Simulation summary

We ran r²SCAN on MnFe6Ge (P-6m2, hexagonal) and found that its formation energy is 0.06 eV atom⁻¹.
We ran r²SCAN on Ni2Cu3Ga8 (Cmmm, orthorhombic) and found that its formation energy is -0.20 eV atom⁻¹.